First-principles data

With r²SCAN+U, we obtain for UCdNa2Cl8 [P2/m, no. 10] an on-site magnetic moment m_U of 1.88 μ_B.
Calculations on Au2CuMn [Pmmn, no. 59] with r²SCAN yield a net magnetization of 0.82 T and a spin polarization at E_F of -23 %.
Calculations on Co12Sc2Si7 [P-6, no. 174] with r²SCAN yield a formation energy of -0.47 eV per atom.
Calculations on Ca7Tl2PbN2 [Cmmm] with r²SCAN yield a Tl 6s electron count per atom (filled states) of 1.6, a centroid of the occupied Tl 6s PDOS (E_F = 0) of -6.32 eV, a Tl 6p electron count per atom (filled states) of 2.8, a centroid of the occupied Tl 6p PDOS (E_F = 0) of -1.11 eV, a Pb 6s electron count per atom (filled states) of 1.7 and a centroid of the occupied Pb 6s PDOS (E_F = 0) of -7.94 eV.
With r²SCAN+rVV10, we obtain for Nb2HfTe4Se2 [P3m1, no. 156] a ⟨V_Bader⟩(Hf) of 13.8 Å3, a ⟨V_Bader⟩(Nb) of 15.9 Å3, a ⟨V_Bader⟩(Te) of 34.6 Å3 and a ⟨V_Bader⟩(Se) of 32.8 Å3.
With r²SCAN+rVV10, we obtain for KRbCs4As2 [P-6m2, no. 187] a CBM effective mass of 0.21 m0.
Calculations on sigma-Ni2P2O7 [P21/c, no. 14] with r²SCAN+U shifted to the HSE06 gap yield a direct-transition absorption onset at α = 1 × 10⁴ cm⁻¹ of 5.57 eV, a calculated E_onset − E_g of 0.13 eV, a direct-transition absorption onset at α = 10 × 10⁴ cm⁻¹ of 5.80 eV, a 589 nm absorption coefficient due to k-conserving transitions of 0.00 per μm and a η_max of an ideal 0.5 μm thick solar cell (direct transitions only) of 0.0 %.
Calculations on Al3NiCa3Ge2 [P-62m, no. 189] with r²SCAN yield an average net Bader charge per Ca atom of 1.32 e, an average net Bader charge per Ni atom of -1.78 e, an average net Bader charge per Al atom of 0.62 e and an average net Bader charge per Ge atom of -2.03 e.